Relaxed structures from a DFT study of the P vacancy at the In core of the Lomer edge dislocation in InP (F-43m)

They can include metastable forms and reference structures, such as a clean host or a free molecule. Learned potentials proposed many of the starting structures, and made any amorphous part.

The defect in the dipole's cell (In280P279, charge +3), relaxed in r2SCAN:
559
Lattice="20.6708 -20.9767 -2.0937 20.6722 20.9767 2.0832 0 0 16.707" pbc="T T T"
In 20.7 -18.758 -0.005
P 22.86 -17.255 -0.01
P 18.727 -17.208 -0.007
In 21.259 -12.77 -0.007
In 25.397 -12.794 -0.007
In 17.205 -12.647 -0.006
In 13.136 -12.468 -0.002
P 23.343 -11.261 -0.008
P 27.552 -11.34 -0.008
P 19.276 -11.199 -0.006
P 11.022 -11.115 0.002
P 15.223 -11.097 -0.008
In 8.936 -7.019 0.001
In 13.099 -6.94 0.013
In 17.182 -6.829 -0.008
In 21.197 -6.742 -0.006
In 25.354 -6.734 -0.007
In 29.581 -6.647 -0.008
In 33.805 -6.646 -0.009
P 15.085 -5.421 -0.006
P 19.113 -5.225 -0.005
P 23.229 -5.225 -0.006
P 27.411 -5.175 -0.007
P 35.978 -5.173 -0.01
P 31.694 -5.059 -0.008
In 12.493 -1.25 0.047
In 1.567 -0.758 0.009
In 16.352 -0.831 0.011
In 20.488 -0.767 -0.002
In 24.689 -0.739 -0.006
In 28.969 -0.653 -0.008
In 34.42 -0.651 -0.01
In 38.702 -0.735 -0.009
P 10.963 -5.556 0.06
P 6.964 -5.465 0.061
In 5.719 -0.837 0.056
In 9.79 -0.938 0.364
P 20.225 -20.202 2.083
In 23.121 -15.776 2.08
In 19 -15.741 2.081
P 25.28 -14.309 2.078
P 21.107 -14.247 2.08
P 17.114 -14.079 2.082
In 19.293 -9.753 2.081
In 23.363 -9.759 2.081
In 27.547 -9.789 2.081
In 11.025 -9.726 2.093
In 15.222 -9.701 2.081
P 8.918 -8.359 2.108
P 13.11 -8.332 2.094
P 25.447 -8.254 2.081
P 17.262 -8.247 2.08
P 21.309 -8.219 2.082
P 29.62 -8.201 2.08
In 11.025 -4.115 2.147
In 7.016 -3.99 2.134
In 15.014 -4.024 2.1
In 18.912 -3.767 2.087
In 23.021 -3.742 2.083
In 27.263 -3.664 2.081
In 36.12 -3.662 2.08
In 31.692 -3.51 2.08
P 9.06 -2.586 2.114
P 12.983 -2.596 2.123
P 5.224 -2.268 2.114
P 16.797 -2.274 2.09
P 20.885 -2.219 2.085
P 25.047 -2.208 2.082
P 38.338 -2.204 2.079
P 29.364 -2.118 2.081
P 34.022 -2.116 2.079
In 13.544 2.028 2.097
In 8.51 2.064 2.115
In 4.207 2.191 2.09
In 17.839 2.193 2.088
In 22.014 2.212 2.083
In 26.104 2.243 2.082
In 37.284 2.247 2.078
In 29.919 2.749 2.08
In 33.472 2.752 2.08
P 11.021 3.224 2.086
P 6.457 3.623 2.078
P 15.585 3.619 2.083
P 19.859 3.724 2.083
P 23.988 3.763 2.082
P 27.811 4.063 2.081
P 35.578 4.067 2.079
P 31.694 4.465 2.08
In 8.945 8.031 2.088
In 13.1 8.027 2.087
In 17.319 8.179 2.084
In 21.453 8.201 2.082
In 25.5 8.309 2.084
In 29.583 8.505 2.081
P 11.024 9.617 2.086
P 15.164 9.635 2.084
P 19.372 9.715 2.083
P 23.438 9.773 2.081
P 27.481 9.858 2.087
In 25.502 14.11 2.099
In 17.36 14.242 2.083
In 21.511 14.232 2.08
P 19.489 15.756 2.083
P 23.606 15.753 2.083
In 20.697 -18.755 4.171
P 18.724 -17.204 4.171
P 22.854 -17.248 4.171
In 21.261 -12.772 4.17
In 25.398 -12.799 4.169
In 17.208 -12.649 4.17
In 13.137 -12.464 4.175
P 23.346 -11.263 4.169
P 27.552 -11.342 4.169
P 19.279 -11.2 4.169
P 11.022 -11.114 4.181
P 15.228 -11.099 4.17
In 8.945 -6.936 4.182
In 13.108 -6.927 4.182
In 17.201 -6.838 4.176
In 21.208 -6.744 4.172
In 25.359 -6.735 4.17
In 29.582 -6.647 4.169
In 33.802 -6.647 4.168
P 11.02 -5.561 4.187
P 6.935 -5.443 4.183
P 15.116 -5.439 4.18
P 19.129 -5.23 4.173
P 23.238 -5.226 4.171
P 27.414 -5.175 4.169
P 35.971 -5.174 4.168
P 31.693 -5.059 4.168
In 9.664 -1.19 4.214
In 12.405 -1.199 4.199
In 1.556 -0.759 4.18
In 5.714 -0.818 4.197
In 16.338 -0.836 4.179
In 20.486 -0.766 4.173
In 24.689 -0.739 4.171
In 28.968 -0.652 4.169
In 34.417 -0.651 4.168
In 38.695 -0.734 4.167
P 7.935 0.631 4.177
P 14.118 0.629 4.177
P 18.299 0.746 4.173
P 3.745 0.75 4.179
P 22.488 0.769 4.171
P 26.701 0.825 4.17
P 36.685 0.829 4.167
P 30.578 1.371 4.169
P 32.811 1.374 4.168
In 11.023 4.831 4.18
In 6.659 5.122 4.177
In 15.391 5.116 4.173
In 19.594 5.198 4.172
In 23.711 5.225 4.171
In 27.696 5.493 4.169
In 35.694 5.498 4.168
In 31.694 5.813 4.169
P 8.921 6.456 4.173
P 13.126 6.453 4.173
P 17.437 6.669 4.171
P 21.609 6.729 4.171
P 25.598 6.885 4.172
P 29.588 7.124 4.171
P 33.799 7.126 4.17
In 11.022 11.181 4.174
In 15.166 11.186 4.173
In 19.35 11.217 4.171
In 23.411 11.211 4.171
In 27.488 11.247 4.178
P 17.268 12.724 4.171
P 25.451 12.71 4.185
P 13.096 12.776 4.173
P 21.406 12.759 4.17
In 19.687 17.237 4.174
In 23.785 17.206 4.183
P 21.825 18.763 4.174
P 20.225 -20.202 6.259
In 23.121 -15.775 6.261
In 19.001 -15.74 6.26
P 25.281 -14.309 6.261
P 21.107 -14.244 6.261
P 17.114 -14.077 6.262
In 19.302 -9.759 6.26
In 23.367 -9.76 6.258
In 27.549 -9.79 6.257
In 11.024 -9.707 6.262
In 15.226 -9.704 6.261
P 8.918 -8.341 6.263
P 13.122 -8.336 6.261
P 17.273 -8.258 6.261
P 25.45 -8.255 6.258
P 21.315 -8.222 6.259
P 29.621 -8.202 6.257
In 11.029 -4.135 6.262
In 7.051 -4.008 6.263
In 15 -4.01 6.262
In 18.912 -3.767 6.26
In 23.022 -3.741 6.259
In 27.263 -3.664 6.258
In 36.12 -3.663 6.256
In 31.691 -3.51 6.257
P 9.077 -2.589 6.262
P 12.974 -2.586 6.262
P 5.249 -2.275 6.264
P 16.799 -2.275 6.261
P 20.886 -2.22 6.26
P 25.048 -2.208 6.259
P 38.337 -2.205 6.255
P 29.364 -2.118 6.257
P 34.021 -2.117 6.256
In 8.515 2.044 6.263
In 13.543 2.033 6.262
In 4.205 2.205 6.264
In 17.839 2.192 6.26
In 22.014 2.212 6.259
In 26.103 2.243 6.259
In 37.283 2.249 6.255
In 29.918 2.749 6.257
In 33.471 2.753 6.257
P 11.024 3.222 6.262
P 6.461 3.622 6.263
P 15.588 3.622 6.261
P 19.859 3.724 6.26
P 23.988 3.763 6.259
P 27.811 4.063 6.258
P 35.577 4.069 6.256
P 31.693 4.465 6.257
In 8.944 8.027 6.262
In 13.1 8.024 6.261
In 17.318 8.178 6.26
In 21.452 8.201 6.259
In 25.501 8.312 6.26
In 29.584 8.508 6.26
P 11.023 9.615 6.262
P 15.163 9.634 6.261
P 19.371 9.715 6.259
P 23.436 9.772 6.26
P 27.482 9.858 6.265
In 25.515 14.141 6.266
In 17.352 14.241 6.261
In 21.502 14.23 6.262
P 23.585 15.745 6.265
P 19.476 15.752 6.261
In 20.7 -18.757 8.347
P 18.727 -17.206 8.35
In 25.398 -12.794 8.347
In 13.137 -12.463 8.348
P 23.345 -11.26 8.349
P 27.553 -11.34 8.347
P 11.022 -11.114 8.344
In 8.945 -6.936 8.343
In 13.108 -6.927 8.341
In 17.202 -6.838 8.346
In 21.209 -6.744 8.347
In 25.36 -6.735 8.346
In 29.582 -6.647 8.345
In 33.802 -6.647 8.344
P 11.021 -5.561 8.338
P 6.935 -5.442 8.343
P 15.116 -5.439 8.343
P 19.129 -5.229 8.347
P 23.238 -5.226 8.347
P 27.415 -5.175 8.346
P 35.971 -5.174 8.344
P 31.693 -5.059 8.345
In 9.664 -1.189 8.311
In 12.404 -1.198 8.325
In 1.556 -0.759 8.348
In 5.714 -0.818 8.331
In 16.338 -0.836 8.343
In 20.486 -0.766 8.347
In 24.689 -0.739 8.347
In 28.969 -0.652 8.346
In 34.417 -0.65 8.344
In 38.695 -0.734 8.342
P 7.935 0.631 8.349
P 14.119 0.629 8.346
P 18.299 0.746 8.348
P 3.745 0.751 8.35
P 22.488 0.769 8.348
P 26.701 0.825 8.347
P 36.686 0.829 8.344
P 30.579 1.371 8.345
P 32.811 1.374 8.345
In 11.024 4.832 8.344
In 6.659 5.122 8.349
In 15.391 5.117 8.349
In 19.593 5.198 8.348
In 23.71 5.224 8.348
In 27.695 5.492 8.346
In 35.695 5.499 8.345
In 31.696 5.813 8.345
P 21.608 6.729 8.348
P 25.597 6.884 8.347
P 29.589 7.121 8.346
P 33.8 7.126 8.345
In 11.022 11.18 8.35
In 15.164 11.185 8.349
In 19.346 11.214 8.348
In 23.413 11.216 8.347
In 27.49 11.265 8.346
P 17.264 12.722 8.349
P 25.446 12.717 8.347
P 13.094 12.775 8.35
P 21.4 12.753 8.348
In 19.689 17.237 8.348
In 23.802 17.217 8.347
P 21.828 18.761 8.348
P 22.86 -17.254 8.351
In 21.261 -12.769 8.35
In 17.208 -12.648 8.352
P 19.278 -11.198 8.353
P 15.227 -11.099 8.352
P 8.922 6.456 8.352
P 13.126 6.454 8.351
P 17.437 6.67 8.35
P 20.236 -20.204 10.438
In 23.124 -15.775 10.437
In 19.002 -15.74 10.438
P 25.282 -14.306 10.437
P 21.109 -14.247 10.438
P 17.115 -14.079 10.44
In 19.293 -9.752 10.441
In 23.363 -9.756 10.436
In 27.548 -9.787 10.435
In 11.025 -9.726 10.431
In 15.222 -9.701 10.441
P 8.918 -8.359 10.418
P 13.11 -8.332 10.429
P 25.448 -8.253 10.436
P 17.262 -8.247 10.442
P 21.308 -8.218 10.438
P 29.621 -8.2 10.434
In 11.026 -4.116 10.378
In 7.016 -3.99 10.392
In 15.015 -4.024 10.423
In 18.912 -3.767 10.433
In 23.021 -3.742 10.435
In 27.263 -3.664 10.434
In 36.121 -3.662 10.432
In 31.692 -3.51 10.433
P 9.061 -2.587 10.41
P 12.984 -2.596 10.4
P 5.224 -2.268 10.414
P 16.798 -2.274 10.432
P 20.885 -2.219 10.435
P 25.047 -2.208 10.435
P 38.338 -2.204 10.431
P 29.364 -2.118 10.434
P 34.022 -2.116 10.433
In 13.544 2.028 10.426
In 8.51 2.064 10.412
In 4.207 2.192 10.438
In 17.839 2.193 10.432
In 22.014 2.212 10.436
In 26.104 2.243 10.436
In 37.285 2.248 10.432
In 29.919 2.749 10.434
In 33.472 2.753 10.434
P 11.021 3.224 10.438
P 6.458 3.623 10.448
P 15.585 3.62 10.44
P 19.859 3.724 10.437
P 23.988 3.763 10.436
P 27.811 4.062 10.435
P 35.579 4.068 10.433
P 31.694 4.464 10.434
In 8.945 8.031 10.437
In 13.1 8.027 10.437
In 17.318 8.179 10.438
In 21.452 8.201 10.437
In 25.501 8.313 10.433
In 29.584 8.508 10.432
P 11.024 9.617 10.439
P 15.163 9.635 10.438
P 19.371 9.716 10.439
P 23.436 9.772 10.434
P 27.482 9.859 10.428
In 25.515 14.141 10.428
In 17.352 14.241 10.437
In 21.502 14.23 10.434
P 23.585 15.745 10.43
P 19.476 15.752 10.436
In 9.79 -0.94 12.161
In 20.705 -18.756 12.525
P 22.868 -17.256 12.524
P 18.73 -17.207 12.525
In 21.26 -12.769 12.525
In 25.396 -12.792 12.524
In 17.206 -12.647 12.528
In 13.136 -12.468 12.525
P 23.343 -11.259 12.524
P 27.552 -11.339 12.523
P 19.276 -11.199 12.527
P 11.022 -11.115 12.523
P 15.223 -11.097 12.53
In 8.936 -7.019 12.524
In 13.099 -6.94 12.51
In 17.182 -6.829 12.53
In 21.197 -6.741 12.526
In 25.354 -6.733 12.524
In 29.581 -6.646 12.523
In 33.805 -6.646 12.522
P 10.964 -5.557 12.464
P 6.964 -5.465 12.465
P 15.085 -5.422 12.528
P 19.113 -5.224 12.526
P 23.229 -5.224 12.525
P 27.411 -5.175 12.523
P 35.978 -5.173 12.521
P 31.695 -5.059 12.522
In 12.493 -1.25 12.476
In 1.567 -0.758 12.519
In 5.719 -0.837 12.471
In 16.352 -0.831 12.511
In 20.488 -0.767 12.523
In 24.689 -0.739 12.524
In 28.969 -0.653 12.523
In 34.42 -0.651 12.522
In 38.702 -0.735 12.519
P 14.125 0.635 12.529
P 3.765 0.741 12.536
P 18.305 0.752 12.525
P 22.488 0.769 12.525
P 26.701 0.824 12.524
P 36.691 0.827 12.521
P 30.58 1.37 12.522
P 32.813 1.373 12.522
In 11.024 4.84 12.518
In 6.662 5.13 12.531
In 15.39 5.119 12.525
In 19.594 5.198 12.525
In 23.711 5.225 12.524
In 27.696 5.493 12.522
In 35.694 5.498 12.521
In 31.695 5.814 12.521
P 8.923 6.461 12.528
P 13.126 6.456 12.526
P 17.437 6.669 12.527
P 21.609 6.729 12.525
P 25.598 6.885 12.521
P 29.589 7.124 12.521
P 33.799 7.126 12.519
In 11.022 11.182 12.527
In 15.166 11.187 12.527
In 19.35 11.217 12.527
In 23.411 11.212 12.523
In 27.488 11.247 12.515
P 17.268 12.724 12.527
P 25.451 12.71 12.509
P 13.096 12.777 12.527
P 21.407 12.759 12.526
In 19.687 17.237 12.522
In 23.785 17.206 12.512
P 21.825 18.763 12.521
P 7.924 0.631 12.554
P 20.235 -20.205 14.611
In 23.124 -15.775 14.612
In 19.002 -15.741 14.613
P 25.281 -14.307 14.61
P 21.109 -14.247 14.612
P 17.114 -14.081 14.614
In 19.292 -9.753 14.614
In 23.361 -9.756 14.613
In 27.547 -9.787 14.612
In 11.036 -9.736 14.616
In 15.212 -9.695 14.615
P 8.916 -8.38 14.616
P 13.102 -8.314 14.615
P 25.446 -8.253 14.612
P 17.259 -8.249 14.615
P 21.306 -8.218 14.613
P 29.62 -8.2 14.611
In 11.279 -4.42 14.616
In 6.768 -4.28 14.617
In 14.98 -4.009 14.615
In 18.885 -3.767 14.614
In 23.008 -3.74 14.613
In 27.259 -3.664 14.611
In 36.136 -3.662 14.61
In 31.695 -3.511 14.61
P 12.87 -2.572 14.615
P 16.756 -2.262 14.614
P 5.391 -2.248 14.617
P 20.862 -2.221 14.614
P 25.038 -2.21 14.613
P 38.365 -2.207 14.608
P 29.363 -2.12 14.611
P 34.032 -2.119 14.61
In 13.543 2.036 14.615
In 8.556 2.08 14.617
In 4.223 2.199 14.618
In 17.84 2.194 14.614
In 22.015 2.213 14.613
In 26.104 2.243 14.612
In 37.287 2.248 14.609
In 29.92 2.749 14.61
In 33.473 2.753 14.61
P 11.035 3.236 14.616
P 6.477 3.619 14.617
P 15.586 3.621 14.615
P 19.859 3.724 14.614
P 23.988 3.764 14.613
P 27.812 4.063 14.611
P 35.579 4.068 14.61
P 31.695 4.465 14.61
In 8.946 8.033 14.616
In 13.1 8.027 14.615
In 17.319 8.179 14.614
In 21.453 8.201 14.614
In 25.5 8.309 14.61
In 29.583 8.506 14.611
P 11.024 9.619 14.616
P 15.164 9.635 14.615
P 19.372 9.716 14.614
P 23.438 9.773 14.613
P 27.481 9.858 14.606
In 25.502 14.111 14.594
In 17.36 14.242 14.616
In 21.511 14.232 14.616
P 19.489 15.756 14.614
P 23.607 15.753 14.612
P 7.923 0.631 16.68
P 14.125 0.635 16.7
P 3.765 0.74 16.699
P 18.304 0.751 16.703
P 22.488 0.769 16.701
P 26.701 0.824 16.7
P 36.691 0.827 16.696
P 30.579 1.37 16.699
P 32.812 1.373 16.698
In 11.024 4.84 16.713
In 6.662 5.13 16.702
In 15.39 5.119 16.705
In 19.594 5.198 16.703
In 23.711 5.225 16.701
In 27.695 5.492 16.699
In 35.693 5.498 16.698
In 31.695 5.812 16.699
P 8.923 6.461 16.705
P 13.127 6.456 16.704
P 17.437 6.669 16.702
P 21.609 6.728 16.701
P 25.599 6.886 16.7
P 29.588 7.123 16.699
P 33.798 7.126 16.698
In 11.022 11.182 16.705
In 15.166 11.186 16.703
In 19.349 11.215 16.702
In 23.415 11.214 16.701
In 27.474 11.235 16.7
P 17.269 12.723 16.703
P 25.454 12.723 16.7
P 13.097 12.776 16.704
P 21.407 12.757 16.701
In 19.722 17.237 16.702
In 23.844 17.209 16.701
P 21.885 18.767 16.701
